{"formula": "Al₅Ti₂Zr", "sg": "C2/m, No. 12", "case": "neutral Al_Ti center, 32 atoms per supercell", "xc": "r2SCAN", "electronic DOS in a window of about ±0.4 eV centered on the Fermi energy [states/eV per atom]": 0.437}
{"formula": "AlCu₂Ag₂", "sg": "P3m1, No. 156", "xc": "SCAN+rVV10", "electronic DOS in a window of about ±0.4 eV centered on the Fermi energy [states/eV per atom]": 0.262}
{"formula": "NpO", "sg": "Fm3̄m, No. 225", "xc": "LDA", "remark": "doubtful", "electronic DOS in a window of about ±0.4 eV centered on the Fermi energy [states/eV per atom]": 2.123, "spin polarization ratio near the Fermi energy [%]": 71.49}
{"formula": "Cu₄Au₃Mn", "sg": "Pmma, No. 51", "case": "Zn_Mn center, 1 of 4 replaced", "xc": "BEEF-vdW", "electronic DOS in a window of about ±0.4 eV centered on the Fermi energy [states/eV per atom]": 0.362, "spin polarization ratio near the Fermi energy [%]": -18.68, "M_tot per cell [μB]": 12.16, "largest local spin magnetic moment μ_spin [μB]": 3.863}
{"formula": "Al₁₂W", "sg": "Im3̄, No. 204", "case": "Pb_W center, 1 of 4 replaced", "xc": "mBEEF", "electronic DOS in a window of about ±0.4 eV centered on the Fermi energy [states/eV per atom]": 0.288}
{"formula": "Hf₅Sb₃", "sg": "Fmmm, No. 69", "case": "neutral Sb_Hf center (4-fold site), 32 atoms per supercell", "xc": "PBEsol", "electronic DOS in a window of about ±0.4 eV centered on the Fermi energy [states/eV per atom]": 0.473}
{"formula": "Zn₅NiSc₆", "sg": "Cmmm, No. 65", "xc": "r2SCAN", "electronic DOS in a window of about ±0.4 eV centered on the Fermi energy [states/eV per atom]": 0.678}
{"formula": "In₃Te₄", "sg": "R3̄m, No. 166", "case": "Pb_In center (site 1 of 2), 1 of 12 replaced", "xc": "TM", "electronic DOS in a window of about ±0.4 eV centered on the Fermi energy [states/eV per atom]": 0.228}
{"formula": "Ag₂CuAu₂Ni₄", "sg": "C2/m, No. 12", "xc": "r2SCAN", "electronic DOS in a window of about ±0.4 eV centered on the Fermi energy [states/eV per atom]": 0.945, "spin polarization ratio near the Fermi energy [%]": -59.40, "largest local spin magnetic moment μ_spin [μB]": 0.512, "mixing energy relative to Ni₄Au₂Ag₃ and Ni₄Au₂Cu₃ in the C2/m structure [meV per atom]": -4.190}
{"formula": "NiIrSr", "sg": "Imma, No. 74", "case": "Fe_Ir center, 1 of 12 replaced", "xc": "r2SCAN", "electronic DOS in a window of about ±0.4 eV centered on the Fermi energy [states/eV per atom]": 0.695, "spin polarization ratio near the Fermi energy [%]": -23.78, "M_tot per cell [μB]": 6.532, "largest local spin magnetic moment μ_spin [μB]": 3.029}
{"formula": "La2Zn4Ga3Sn", "sg": "P-4m2", "xc": "HSE06", "electronic DOS in a window of about ±0.4 eV centered on the Fermi energy [states/eV per atom]": 0.227}
{"formula": "AlZr₄C₂Sb", "sg": "P6̄m2, No. 187", "case": "neutral Al_Zr center (site 2 of 2), 32 atoms per supercell", "xc": "PBEsol", "electronic DOS in a window of about ±0.4 eV centered on the Fermi energy [states/eV per atom]": 0.428}